Simulation summary

We ran HISS on an N vacancy with added H near the interface of Si3N4 on the polar faces of GaN (amorphous Si3N4 on GaN(0001) (Ga face), interface no. 1, 1.5 Å from the interface into the Si3N4) (remark: one site in one model; shallow levels aren't counted; the passivant doesn't stay bonded at the defect; the defect moves or rebonds away from this site) and found that its stable charge with the Fermi level at the VBM of GaN is 2 e and its stable charge with the Fermi level at the CBM of GaN is 0.00 e.
We ran TASK on substitutional N on the O site near the interface of Al2O3 on GaN(0001) (a-Al2O3/GaN(000-1) N-face, interface 2, 1.1 Å into the a-Al2O3, site bonded to 3 Al) (remark: one site in one model; shallow levels aren't counted) and found that its stable charge with the Fermi level at the VBM of GaN is 0.00 e and its stable charge with the Fermi level at the CBM of GaN is -1 e.